Calculated properties

reaction 3 Mo(CO)6(g) + 4/3 SiH3Cl(g) → Mo3Si(s) + 1/3 SiCl4(g) + 18 CO(g) + 2 H2(g)
functional: CCSD(T) with measured sublimation enthalpies and rev-vdW-DF2's formation energy of the solid
change in enthalpy on reaction, ΔH, at 298 K: 6.14 eV

the reaction Ru(dmpd)2(g) + 39/2 O2(g) → Ru(s) + 14 CO2(g) + 11 H2O(g), dmpd: 2,4-dimethylpentadienyl
functional: ωB97M-V with measured sublimation enthalpies
remark: this method missed its lab check
change in enthalpy on reaction, ΔH, at 298 K: -84.61 eV

the reaction IrCp(CO)2(g) + 23/2 N2O(g) → Ir(s) + 5 CO2(g) + 2 CO(g) + H2(g) + 23/2 N2(g) + 3/2 H2O(g)
functional: CCSD(T) with measured sublimation enthalpies
change in enthalpy on reaction, ΔH, at 298 K: -34.80 eV

reaction 3 IrCp(CO)2(g) + 10 SiH2I2(g) → Ir3Si5(s) + 3 CpH(g) + 5 SiI4(g) + 6 CO(g) + 17/2 H2(g)
functional: ωB97M-V with measured sublimation enthalpies and rev-vdW-DF2's formation energy of the solid
remark: this method missed its lab check
change in enthalpy on reaction, ΔH, at 298 K: -3.13 eV

reaction Ti(CH3)2Cp2(g) + Si2H6(g) → TiSi2(s) + 2 CpH(g) + C2H4(g) + 3 H2(g)
functional: ωB97M-V with measured sublimation enthalpies and rev-vdW-DF2's formation energy of the solid
remark: this method missed its lab check
change in enthalpy on reaction, ΔH, at 298 K: 0.12 eV

reaction Ir(EtCp)(cod)(g) + SiCl4(g) + 9/2 H2(g) → IrSi(s) + cyclo[C(CHCH3)CHCHCHCH](g) + 2 C2H4(g) + C2H2(g) + 2 CH4(g) + 4 HCl(g), cod: 1,5-cyclooctadiene
functional: CCSD(T) with measured sublimation enthalpies and rev-vdW-DF2's formation energy of the solid
change in enthalpy on reaction, ΔH, at 298 K: 3.92 eV

the reaction 3 Al(CH3CH(CH2)CH3)3(g) + 1/3 [CuCl]3(g) → CuAl2(s) + Al(CH3CH(CH2)CH3)2Cl(g) + 7 CH3C(CH2)CH3(g) + 7/2 H2(g)
functional: ωB97M-V with measured sublimation enthalpies and rev-vdW-DF2's formation energy of the solid
remark: this method missed its lab check
change in enthalpy on reaction, ΔH, at 298 K: 3.11 eV

reaction NbCp(CO)4(g) + Si2H6(g) → NbSi2(s) + 5/3 CH3CCH(g) + 4 CO(g) + 13/6 H2(g)
functional: CCSD(T) with measured sublimation enthalpies and rev-vdW-DF2's formation energy of the solid
change in enthalpy on reaction, ΔH, at 298 K: 1.84 eV

the reaction Rh(CH2CHCH2)3(g) + 51/2 H2O2(g) → Rh(s) + 9 CO2(g) + 33 H2O(g)
functional: CCSD(T) with measured sublimation enthalpies
change in enthalpy on reaction, ΔH, at 298 K: -86.37 eV

reaction Co(CO)3(NO)(g) + 2 SiH4(g) → CoSi2(s) + 3 CO(g) + 3/2 H2(g) + NH3(g) + H2O(g)
functional: ωB97M-V with measured sublimation enthalpies and rev-vdW-DF2's formation energy of the solid
remark: this method missed its lab check
change in enthalpy on reaction, ΔH, at 298 K: -5.24 eV

the reaction 5 Al(CH3)3(g) + TiF4(g) → TiAl(s) + 4 Al(CH3)2F(g) + 7 CH3(g)
functional: CCSD(T) with measured sublimation enthalpies and rev-vdW-DF2's formation energy of the solid
change in enthalpy on reaction, ΔH, at 298 K: 10.20 eV

reaction TaCp(CO)4(g) + 9/2 [Al(CH3)2Cl]2(g) + 5 H2(g) → Al3Ta(s) + 6 Al(CH3)3(g) + CpH(g) + 4 CO(g) + 9 HCl(g)
functional: CCSD(T) with measured sublimation enthalpies and rev-vdW-DF2's formation energy of the solid
change in enthalpy on reaction, ΔH, at 298 K: 18.05 eV